Formula, Space group, Case, Functional, Remark, a_iso(⁶⁷Zn) [MHz], Axial hyperfine parameter b(⁶⁷Zn) (where A∥ = a + 2b) [MHz]
wurtzite ZnO, P63mc, "F on O's site next to a vacancy of Zn, charge +1, spin 1, about Cs symmetry, nucleus: Zn with 4 O at 1.94 to 2.00 Å, 2.0 Å from the atom with the most spin, mean of 2 alike", PBEsol on HSE06 geometries, the isotropic part lacks core polarization, -7.52, -0.93
monoclinic IGZO (InGaZnO4), P2/m, "Sn–O complex (Sn_Ga–O_i), Ga and Zn ordered in rows, charge 0, spin 1/2, about C1 symmetry, nucleus: Zn with 5 O at 1.94 to 2.14 Å, 2.14 Å from the atom with the most spin, mean of 2 alike", PBEsol on HSE06 geometries, this charge is never the stable one; the isotropic part lacks core polarization, -15.0, 0.92